DFT-PBEsol run on trigonal Pb5SnTe6 (P-3m1) (remark: doubtful) finished: electron effective mass m* = 0.12 m_e